Computed values

MoTiN₂ (P3̄m1)
functional: PET-OMAD-S (machine-learned potential)
formation energy from the elements: -1.16 eV per atom

MoReSe4 (C2/m)
functional: PBE+D3(BJ)
formation energy from the elements: -0.41 eV per atom

ordered Hf₀.₅Zr₀.₅C (P4/mmm)
functional: PET-OMAD-S (machine-learned potential)
formation energy from the elements: -0.97 eV per atom

ordered Hf₀.₇₅Zr₀.₂₅N (Pm3̄m)
functional: DFT-LDA
remark: doubtful: it includes the strain energy of another functional's geometry
formation energy from the elements: -2.15 eV per atom

ordered Al₀.₂₅Ga₀.₇₅As (Cm)
functional: PET-MAD-S 1.6 (machine-learned potential)
formation energy from the elements: -0.47 eV per atom

ordered Na₀.₅Li₀.₅Ta₀.₅Nb₀.₅O₃ (R3)
functional: PW91
remark: doubtful: it includes the strain energy of another functional's geometry
formation energy from the elements: -2.65 eV per atom

Ca₃GeO (Imma)
functional: PBE+D3(BJ)
remark: doubtful: it includes the strain energy of another functional's geometry
formation energy from the elements: -1.66 eV per atom

SnSb (tin antimonide) (Pmna)
functional: PET-OMAD-S (machine-learned potential)
formation energy from the elements: 0.04 eV per atom

Mn3Fe3Ge2 (Amm2)
functional: r2SCAN meta-GGA
remark: doubtful: it includes the strain energy of another functional's geometry
formation energy from the elements: 0.00 eV per atom

PbSnMgBr₆ (P312)
functional: PET-MAD-S 1.6+D3(BJ) (machine-learned potential)
formation energy from the elements: -1.32 eV per atom

Ga₂Al₄As₃I₃ (Cm)
functional: DFT-LDA
remark: doubtful: it includes the strain energy of another functional's geometry
formation energy from the elements: -0.26 eV per atom

Ge3Sn3Si2 (Cm)
functional: DFT (PBEsol)
remark: doubtful: it includes the strain energy of another functional's geometry
formation energy from the elements: 0.17 eV per atom

ordered In₀.₅Al₀.₅P₀.₅Sb₀.₁₂₅As₀.₃₇₅ (Cm)
functional: DFT (PBEsol)
formation energy from the elements: -0.28 eV per atom

perovskite magnesium metagermanate
functional: LAK
remark: doubtful: it includes the strain energy of another functional's geometry
formation energy from the elements: -2.29 eV per atom
experiment: MgGeO3 (phase not stated): formation enthalpy = -1208.3 kJ/mol (298 K)

Bi₅SbSe₉, atomically thin sheet
functional: DFT (PBEsol)
formation energy from the elements: -0.34 eV per atom

Ga₄In₇AlTe₂Se₁₀, atomically thin sheet
functional: DFT (PBEsol)
formation energy from the elements: -0.45 eV per atom